A Zn atom (bonded to 4 O; 3.81 Å from the defect) at an O vacancy holding two H (charge 0; as two H on metals; the missing O was bonded to 4 In; nearest metals In at 2.2 Å, In at 2.3 Å, In at 2.4 Å, In at 2.8 Å and Zn at 3.0 Å) in amorphous 2:1:3 indium-gallium-zinc oxide was studied in HSE06 on r²SCAN geometries (remark: such values missed their lab check; a learned potential made the glass), where its ⁶⁷Zn quadrupolar coupling constant C_Q equals 28.2 MHz.

Within HSE06 hybrid DFT, N substituting for O near the a-HfO2/a-InGa3Zn2O8 interface (distance to interface 1 = 0.6 Å, in a-InGa3Zn2O8, nearest neighbors 1 × Ga, 1 × Hf, 1 × Zn) (remark: one site in one model; shallow levels aren't counted; includes a wider rearrangement of the stack; a more oxidized form may be more stable) is found to have a preferred charge state for a Fermi level at the valence band top of amorphous InGa3Zn2O8 of 5 e and a stable charge q with the Fermi energy at the amorphous InGa3Zn2O8 conduction-band edge of -1 e.

The band of the bend of OH bonded to two Hf (the 3rd highest in wavenumber of 3 such; one mode per cell) at the reacting site after the step O-H* + HfCl4 → O-HfCl3* + HCl on HfO2(-111) (monoclinic, hydroxylated, terminal OH 2.3/nm², bridging OH 2.3/nm²) (1.3 nm² surface cell) was studied in DFT (PBEsol) (remark: such values missed their lab check in r2SCAN+rVV10; the product may have lower forms), where its harmonic vibrational wavenumber ν̃ equals 733 cm⁻¹.

A substitutional Mo impurity at the Ga site in beta-Ga2O3 (C2/m) (charge +1, spin 1, on the Ga site with 6 O at a mean 2.00 Å, about C1 symmetry, nucleus: Mo with 6 O at 1.94 to 2.11 Å, part of the defect and with the most spin) was studied in DD-PBE0 on HSE06 geometries (remark: transition-metal guests' couplings missed their lab check; the orbital term is left out, and may be large), where its ⁹⁵Mo Fermi-contact hyperfine constant equals 88.8 MHz and its molybdenum-95 axial hyperfine coupling b (A∥ = a + 2b) equals -16.7 MHz.

Within r2SCAN meta-GGA, w-ZnO with 2.08% Ce and 2.08% compensating vacancies on the cation sublattice (fully relaxed, single Zn46CeO48 SQS) (remark: not checked against measurements) is found to have a basal-plane static dielectric constant at fixed strain of 10.39 and a c-axis static dielectric constant, strain-clamped of 10.35.

The etch step (*O)3Si(OH) + H2O(g) + H2O(g) → (*O)2Si(OH)2 + *OH + H2O(g) (H2O breaking the Si-O back bond, with a second H2O as the proton's relay) on low quartz SiO2(10-10) with 7.6 vicinal silanols per square nanometre (cell area 1.31 nm²) was studied in r²SCAN+rVV10 (remark: not checked against measurements), where its E(slab with both reactants co-adsorbed) − E(slab) − ΣE(isolated molecules) equals -1.33 eV, its E_rxn (non-interacting products minus non-interacting reactants) equals 1.67 eV, its ΔEr for the most favorable site identified (isolated reactants → isolated products) equals -0.13 eV and its ΔE_rxn from isolated reactants to adsorbed products (before desorption) equals 0.86 eV.

Within r²SCAN+rVV10, the reaction RuCp2 → Ru(C5H5)* + C5H5* (dissociative adsorption) on Ir(111) clean surface (1.02 nm² supercell) (remark: not checked against measurements) is found to have an adsorption energy before reaction, E(adsorbed) − E(separated) of -0.96 eV.

Within DD-RSH-CAM, a substitutional Ir impurity at the Ga site in CuAu-ordered Ga0.5Al0.5As (alloy with ordered site occupancies) is found to have a zero-phonon line for hole capture in charge state -1 of 1.02 eV, a Franck-Condon shift dFC for capture of a hole by a center of charge -1 of 0.16 eV, an average phonon energy ⟨ħω⟩ for hole trapping at a defect of charge -1 of 31 meV, a lower-bound estimate of the Huang–Rhys parameter S for hole trapping in charge state -1 of 5.1, a classical barrier ΔEb for non-radiative hole capture in the -1 charge state of 1.16 eV and a photoluminescence peak energy for radiative recombination of a valence-band hole with the defect in charge state -1 of 0.86 eV.

Within LAK on r²SCAN geometries, an In atom (bonded to 6 O at 2.08 to 2.36 Å) in amorphous In-Ga-O with In:Ga = 1:5 (undefected host, quenched structure no. 4) (remark: such values missed their lab check, which had only other elements; a learned potential made the glass) is found to have a ¹¹⁵In quadrupolar coupling constant C_Q of -138 MHz.

Within ωB97X-D3(BJ), the gas-phase TS for protolytic formation of Si(CH3)3(SCH3) from Si(CH3)4 and CH3SH with release of CH4 (singlet reaction channel) is found to have a forming H–C bond length of 1.28 angstrom and a Mayer bond index for the forming H-C bond of 0.48.

Within rev-vdW-DF2//r²SCAN+rVV10, the removal of one surface atom as Si(g) on initially bare Si0.5Ge0.5(100), with buckled dimers (p(2×2)), after adsorbing 1.6 O per nm² (1.23 nm² cell) (remark: not checked against measurements; a rebuilt layer, which a real surface needn't reach; an upper bound; one random arrangement of the alloy) is found to have an E_removal (easiest site found, any ligands from the surface) of 5.91 eV.

Within r²SCAN on r²SCAN+rVV10 geometries, the reaction Hf-O + NH3 → Hf-NH2 + H-O of one molecule with one Hf-O bond in a-HfAl2O5 (one typical site: 2.07 Å bond, attacked Hf with 7 O neighbors, leaving O with 1 Al and 2 Hf neighbors, angles to the bond 109° and 114°) (remark: the same calculation in r2SCAN+rVV10 missed its lab check on reaction energies; a learned potential made the glass; other bonds change too; the search is unsure in glasses with a metal; the molecule splits at another bond first; the attacked bond doesn't fully break) is found to have a product-state energy with the free molecule plus empty glass as the zero of energy (negative = more stable) of 2.15 eV.